Computed values

1. ordered Co$_{3}$Ge$_{0.5}$Si$_{0.5}$ [Pmmn]: r²SCAN formation energy from the elements -0.13 eV per atom
2. Ti$_{3}$KN$_{4}$ [R-3m]: r²SCAN Wulff-shape surface energy Σγ_hkl A$_{hkl}$/ΣA_hkl 0.78 J/m^2, percentage of total facet area from the dominant form in the equilibrium morphology 65 %, flatness of the equilibrium crystal habit 1.78, elongation of the crystal's equilibrium form 1, Wulff crystal sphericity 0.80, formation energy of a 5-nanometer particle -1.451 eV per atom